Calculated properties

crystal  theory  remark  result
melt-quenched amorphous SiO2-B2O3-Y2O3 (molar ratio 68.4:15.8:15.8)  DFT-r2SCAN  a learned potential made the glass  dielectric constant κ (static) 7.11
melt-quenched amorphous Si0.89Zr0.11ON0.67  r2SCAN with HSE06's shift  a learned potential made the glass  calculated Tauc optical gap 3.83 eV; refractive index n at λ = 633 nm 1.792
amorphous In36Zn36Ge28 oxide  r2SCAN with HSE06's shift  a learned potential made the glass  refractive index n at λ = 633 nm 1.995
melt-quenched amorphous ZnO-WO3-Ga2O3 (molar ratio 70.3:21.6:8.1)  r2SCAN with HSE06's shift  a learned potential made the glass  refractive index n at λ = 633 nm 1.939